First-principles data

When the gas-phase reaction Y(dmap)3 → Y(dmap)2 + dmap (dmap: 1-dimethylamino-2-propoxo) is calculated with r2SCAN-D4//PBE0-D3(BJ) (remark: not checked against measurements; the functionals disagree widely), the reaction enthalpy for bond cleavage at 298 K is 489.4 kJ mol⁻¹. When the gas-phase reaction Rh(MeCp)(chd) → Rh(MeCp) + chd (chd: 1,3-cyclohexadiene) is calculated with r2SCAN-D4//PBE0-D3(BJ) (remark: not checked against measurements), the reaction enthalpy for bond cleavage at 298 K is 354.2 kJ mol⁻¹. We ran ωB97M(2)//PBE0-D3(BJ) on the gas-phase reaction SeMe(SMe) → SeMe + SMe (remark: not checked against measurements) and found that its reaction enthalpy for bond cleavage at 298 K is 235.9 kJ mol⁻¹. We ran PBE0-D3(BJ) on the gas-phase reaction Mo(NEtMe)6 → Mo(NEtMe)5 + NEtMe (remark: not checked against measurements; the functionals disagree widely) and found that its reaction enthalpy for bond cleavage at 298 K is 118.3 kJ mol⁻¹ and its reaction entropy ΔSr (298 K, 1 bar) is 256 J/(mol K). We ran PBE0-D3(BJ) on the gas-phase reaction Ti(OMe)4(PH3) → Ti(OMe)4 + PH3 (remark: not checked against measurements; a ligand is only loosely held) and found that its reaction enthalpy for bond cleavage at 298 K is 11.0 kJ mol⁻¹ and its reaction entropy ΔSr (298 K, 1 bar) is 109 J/(mol K). We ran CCSD(T)//PBE0-D3(BJ) on the gas-phase reaction BMe(NH2)2 → B(NH2)2 + Me (remark: not checked against measurements) and found that its reaction enthalpy for bond cleavage at 298 K is 435.6 kJ mol⁻¹. When the gas-phase reaction SbMeCl2 → SbCl2 + Me is calculated with ωB97M-V//PBE0-D3(BJ), the reaction enthalpy for bond cleavage at 298 K is 247.5 kJ mol⁻¹, the ΔGr at 298 K and 1 bar is 202 kJ mol⁻¹, the ΔGr at 500 K and 1 bar is 171 kJ mol⁻¹ and the ΔGr at 700 K and 1 bar is 140 kJ mol⁻¹. When the gas-phase reaction SbCl3(SMe2) → SbCl3 + Me2S is calculated with ωB97M-V//PBE0-D3(BJ) (remark: not checked against measurements), the reaction enthalpy for bond cleavage at 298 K is 37.6 kJ mol⁻¹, the ΔGr at 298 K and 1 bar is -5 kJ mol⁻¹, the ΔGr at 500 K and 1 bar is -37 kJ mol⁻¹ and the ΔGr at 700 K and 1 bar is -69 kJ mol⁻¹. We ran ωB97M(2)//PBE0-D3(BJ) on the gas-phase reaction V(SiH3)Cl3 → VCl3 + SiH3 (remark: not checked against measurements) and found that its reaction enthalpy for bond cleavage at 298 K is 158.0 kJ mol⁻¹. We ran CCSD(T)//PBE0-D3(BJ) on the gas-phase reaction Hf(OH)(OMe)3 → Hf(OH)(OMe)2 + OMe (remark: not checked against measurements) and found that its reaction enthalpy for bond cleavage at 298 K is 495.8 kJ mol⁻¹. When the gas-phase reaction MnCp(C2Me2)(CO)2 → MnCp(CO)2 + butyne (C2Me2: 2-butyne, butyne: 2-butyne) is calculated with PBE0-D3(BJ) (remark: this method missed its lab check; a ground state's spin is unsure), the reaction enthalpy for bond cleavage at 298 K is 111.2 kJ mol⁻¹ and the reaction entropy ΔSr (298 K, 1 bar) is 201 J/(mol K). When the gas-phase reaction AsMe2(NiPr2) → AsMe2 + NiPr2 is calculated with ωB97M-V//PBE0-D3(BJ) (remark: not checked against measurements), the reaction enthalpy for bond cleavage at 298 K is 229.8 kJ mol⁻¹, the ΔGr at 298 K and 1 bar is 170 kJ mol⁻¹, the ΔGr at 500 K and 1 bar is 130 kJ mol⁻¹ and the ΔGr at 700 K and 1 bar is 90 kJ mol⁻¹. We ran ωB97M-V//PBE0-D3(BJ) on the gas-phase reaction SiMeF3 → SiMeF2 + F and found that its reaction enthalpy for bond cleavage at 298 K is 686.5 kJ mol⁻¹, its ΔGr at 298 K and 1 bar is 640 kJ mol⁻¹, its ΔGr at 500 K and 1 bar is 609 kJ mol⁻¹ and its ΔGr at 700 K and 1 bar is 577 kJ mol⁻¹. We ran r2SCAN-D4//PBE0-D3(BJ) on the gas-phase reaction Ag(hfac) → Ag + hfac (hfac: hexafluoroacetylacetonato) (remark: not checked against measurements) and found that its reaction enthalpy for bond cleavage at 298 K is 277.7 kJ mol⁻¹. When the gas-phase reaction TiCl4(C2H4) → TiCl4 + C2H4 is calculated with ωB97M(2)//PBE0-D3(BJ) (remark: not checked against measurements; a ligand is only loosely held), the reaction enthalpy for bond cleavage at 298 K is 5.2 kJ mol⁻¹. When the gas-phase reaction ZrCp2Me2 → ZrCpMe2 + Cp is calculated with CCSD(T)//PBE0-D3(BJ) (remark: not checked against measurements), the reaction enthalpy for bond cleavage at 298 K is 442.4 kJ mol⁻¹.